| Formula | Case | Theory | Remark | Distance from As to Se (the 4 nearest Se) [Å] | Stretching force constant between As and Se (the 4 nearest Se) [eV/Å²] |
|---|---|---|---|---|---|
| zinc monoselenide | substitutional arsenic on the zinc site (AsZn), defect charge of +1 | GGA-PBEsol | from a small supercell, whose images affect the defect strongly | 2.59 | 3.6 |